Simulation summary

## Re [P63/mmc], C migration by the interstitial mechanism, at the highest saddle for diffusion within the (001) plane, C next to 4 Re
r2SCAN results
shortest carbon-rhenium distance: 1.87 Å
shortest distance from C to any Re site of the undistorted host lattice: 1.39 Å
site-to-site distance d for the C jump: 1.36 Å